Simulation summary

compound; symmetry; case; method; average volume per atom [A^3/atom]
InAl5P2As4; P3m1; at 1 GPa; LDA; 22.2